Computed values

With rMS-RPBEl, we obtain for rhombohedral Ti4Cr3C2N5 [R3m] (in the Hf4Cr3C2N5 lattice) a density of states N(E) averaged over approximately EF ± 0.4 eV of 0.422 states/eV per atom, a spin polarisation near the Fermi level of 24.88 % and a highest spin magnetic moment among all atomic sites of 2.847 Bohr magnetons.
Calculations on rhombohedral Sn2C9Si5 [R3m] with BEEF-vdW (remark: doubtful) yield a density of states N(E) averaged over approximately EF ± 0.4 eV of 0.135 states/eV per atom.
With r²SCAN+D3(BJ), we obtain for WTaSSe3 [C2/m] a density of states N(E) averaged over approximately EF ± 0.4 eV of 0.462 states/eV per atom.
With HSE06, we obtain for La3Te4 [I-43d] (-1% uniaxial strain along [110]) a density of states N(E) averaged over approximately EF ± 0.4 eV of 0.619 states/eV per atom.
With PBEsol, we obtain for Al3Sb2As [Cmcm] (+1.2% uniaxial strain along [001]) a density of states N(E) averaged over approximately EF ± 0.4 eV of 0.367 states/eV per atom, an energy relative to the unstrained structure of 0.851 meV atom⁻¹ and a tension-positive uniaxial stress of 1.036 GPa.
With rev-vdW-DF2, we obtain for monoclinic Hf2S3Te [C2/m] a density of states N(E) averaged over approximately EF ± 0.4 eV of 0.165 states/eV per atom.
With PBEsol, we obtain for Ni8Al2P [Immm] a density of states N(E) averaged over approximately EF ± 0.4 eV of 0.726 states/eV per atom.
With N12, we obtain for In2Al4N3P3 [P3m1] (on the lattice of In2Al4N3As3) a density of states N(E) averaged over approximately EF ± 0.4 eV of 0.053 states/eV per atom.
Calculations on MgSnS2 [Pmmm] with WC yield a density of states N(E) averaged over approximately EF ± 0.4 eV of 0.069 states/eV per atom.
Calculations on orthorhombic B5Al3PSb7 [Pmm2] (uniaxial strain ε = -1.6% along [100]) with WC yield a density of states N(E) averaged over approximately EF ± 0.4 eV of 0.092 states/eV per atom.
Calculations on In4SiS3 [P2/c] with r2SCAN yield a density of states N(E) averaged over approximately EF ± 0.4 eV of 0.228 states/eV per atom and a ΔE relative to the I4/mmm configuration of 8.067 meV atom⁻¹.
Calculations on monoclinic MnFe5CoGe [P2/m] (ordered, space group P2/m, 29% unlike pairs) with HSE06 yield a density of states N(E) averaged over approximately EF ± 0.4 eV of 0.352 states/eV per atom, a spin polarisation near the Fermi level of -27.74 % and a highest spin magnetic moment among all atomic sites of 3.212 Bohr magnetons.
With r²SCAN+SOC, we obtain for rhombohedral TaIr3O8 [R-3] a density of states N(E) averaged over approximately EF ± 0.4 eV of 0.378 states/eV per atom.
With PBEsol, we obtain for CsVS2O8 [C2/m] a density of states N(E) averaged over approximately EF ± 0.4 eV of 0.273 states/eV per atom, a spin polarisation near the Fermi level of 100 % and a highest spin magnetic moment among all atomic sites of 1.849 Bohr magnetons.
Calculations on triclinic AgSb2Br12 [P-1] ((001) in-plane biaxial strain of +2.4%, no out-of-plane cell relaxation) with rVV10 yield a density of states N(E) averaged over approximately EF ± 0.4 eV of 0.644 states/eV per atom, an energy relative to the unstrained structure of 4.192 meV atom⁻¹ and an average in-plane normal stress (+ tensile, − compressive) of 0.843 GPa.
Calculations on monoclinic CrInTe4 [P2/m] (uniaxial strain ε = -4.5% along [010]) with PBEsol yield a density of states N(E) averaged over approximately EF ± 0.4 eV of 0.523 states/eV per atom, a highest spin magnetic moment among all atomic sites of 2.492 Bohr magnetons and a tension-positive uniaxial stress of -1.924 GPa.